First-principles data

Q: What does r²SCAN+rVV10 give for CsCl5 (I4/mmm)?
A: The density is 2.66 g/cm³, the energy above competing phases is 11 meV/atom and the cohesive energy is 2.17 eV/atom.

Q: What does r2SCAN give for MgNiBi (Pnma)?
A: The density is 8.14 g/cm³, the energy above competing phases is 111 meV/atom, the cohesive energy is 2.98 eV/atom and the states at Fermi level is 0.48 per eV per atom.

Task: estimate the r²SCAN+rVV10 result for KPdTe (Pmma).
Answer: density 4.94 g/cm³, energy above competing phases 228 meV/atom, cohesive energy 3.18 eV/atom and states at Fermi level 0.62 per eV per atom

Q: What does r2SCAN give for Gd2Ni (I4/mcm)?
A: The density is 8.52 g/cm³, the energy above competing phases is 47 meV/atom, the cohesive energy is 4.40 eV/atom and the states at Fermi level is 0.74 per eV per atom.

Q: What does PBE give for KNbF6 (Cmcm)?
A: The density is 1.85 g/cm³, the energy above competing phases is 17 meV/atom and the cohesive energy is 5.03 eV/atom.

Task: estimate the r2SCAN result for Li2Ni3Te2O12 (R-3).
Answer: density 5.56 g/cm³, energy above competing phases -14 meV/atom and cohesive energy 4.21 eV/atom

Q: What does r²SCAN+U give for Cs2NiPdF6 (R-3m)?
A: The density is 5.39 g/cm³ and the energy above competing phases is 19 meV/atom.

Task: estimate the PBE result for Cs2PdTeO5 (Pm).
Answer: density 4.31 g/cm³, energy above competing phases -9 meV/atom and cohesive energy 3.77 eV/atom